Calculated properties

Ru₃Ni₅Ge₂Si₂ (space group P3m1) (+1.6% (0001) biaxial strain) was studied in PBEsol, where its strain perpendicular to the (0001) plane equals -1.367 %.
Within PBE, Ga₂SbAs (space group P3m1) (+3% (0001) biaxial strain) is found to have a strain perpendicular to the (0001) plane of -1.289 %.
Cu2ZnSnO4 (space group P-3m1) (-1.6% biaxial strain in the (0001) plane) was studied in PBEsol, where its strain perpendicular to the (0001) plane equals 1.123 %.
SrMg₃ (space group P6₃/mmc) (+0.75% (0001) biaxial strain) was studied in r2SCAN, where its strain perpendicular to the (0001) plane equals -0.427 %.
Cu₃Zn₂ (space group R-3m) (+3% (0001) biaxial strain) was studied in PBE, where its strain perpendicular to the (0001) plane equals -2.823 %.
TaWS2Se2 (space group P3m1) (-0.5% biaxial strain in the (0001) plane) was studied in r2SCAN+D3(BJ), where its strain perpendicular to the (0001) plane equals 0.174 %.
Within PBEsol, SrPtSb (space group P-6m2) (+0.75% (0001) biaxial strain) is found to have a strain perpendicular to the (0001) plane of -1.090 %.
Within LDA, α-silicon nitride (+2.4% (0001) biaxial strain) is found to have a strain perpendicular to the (0001) plane of -1.294 %.
MoCoNiSi₃ (space group R3m) (+1.6% (0001) biaxial strain) was studied in PBEsol, where its strain perpendicular to the (0001) plane equals -1.429 %.
Si₆CGe₅ (space group P3m1) (+1.5% (0001) biaxial strain) was studied in PBEsol, where its strain perpendicular to the (0001) plane equals -0.615 %.
Within rev-vdW-DF2, GeBiSb₃Te₇ (space group P3m1) (+1% (0001) biaxial strain) is found to have a strain perpendicular to the (0001) plane of -1.085 %.
Within PBE, InGa₃B₄O₁₂ (space group R32) (-2.4% (0001) biaxial strain) is found to have a strain perpendicular to the (0001) plane of 1.975 %.